Calculated properties

Compound, Space group, Case, Theory, Remark, Result
Am2O2BrCl, No. 11, 2/2 superlattice, DFT-PBEsol, doubtful, N(E) within ~0.4 eV of E_F 1.431 states/eV per atom; electron spin polarization in an energy window around E_F 100 %
LiPd2, No. 227, -, DFT-r2SCAN, -, N(E) within ~0.4 eV of E_F 0.441 states/eV per atom
VRu2Zn, No. 123, -, DFT (LDA), -, N(E) within ~0.4 eV of E_F 0.721 states/eV per atom
Rh3Pt, No. 139, -, DFT-PBEsol, -, N(E) within ~0.4 eV of E_F 1.481 states/eV per atom
La2Rh4Si4ON, No. 123, 1/1 superlattice, DFT-r2SCAN, -, N(E) within ~0.4 eV of E_F 0.367 states/eV per atom
Ta2Al3, No. 12, -, AM05, -, N(E) within ~0.4 eV of E_F 0.443 states/eV per atom
Ir2Co3, No. 139, -, DFT-PBEsol, -, N(E) within ~0.4 eV of E_F 1.338 states/eV per atom; electron spin polarization in an energy window around E_F -11.01 %; highest spin moment of any atom 1.456 μ_B
IrPtSi2, No. 26, 3/3 superlattice, DFT-PBEsol, -, N(E) within ~0.4 eV of E_F 0.223 states/eV per atom